## triclinic magnesium zinc indium selenide (Mg₂ZnIn₂Se₆) [P1]
DFT (PBEsol) results
electron band mass: 0.13 mₑ

## trigonal Cd₂Zn₄S₃Se₃ [P3m1]
Stillinger-Weber (force field) results
remark: without LO-TO splitting
highest Γ-point phonon frequency: 432 cm-1

## orthorhombic In₂Ge₂Ga₂Te₃Se₃ [Amm2]
hybrid DFT (HSE06) results
enthalpy of formation: -0.2 eV atom⁻¹

## rhombohedral strontium palladium hydride (SrPdH₆) [R-3m]
OFR2 results
average volume per atom: 10 A^3/atom

## orthorhombic magnesium tantalate [Amm2]
DFT (PBEsol) results
enthalpy of formation: -2.7 eV atom⁻¹

## rhombohedral Sr₂CuZn intermetallic [R3m], +1.2% uniaxial deformation along [11-20]
PET-MAD-S 1.6 (machine-learned potential) results
minimum optical phonon frequency ω_min at the Γ point (imaginary modes negative): 67.93 cm-1

## trigonal Hf₂SSe₂Te [P3m1]
hybrid DFT (HSE06) results
remark: doubtful: it includes the strain energy of another functional's geometry
enthalpy of formation: -1.4 eV atom⁻¹

## CsCl-type nickel monoaluminide
DFT (LDA) results
density of electronic states g(E) within roughly 0.4 eV on either side of the Fermi level: 0.421 states/eV per atom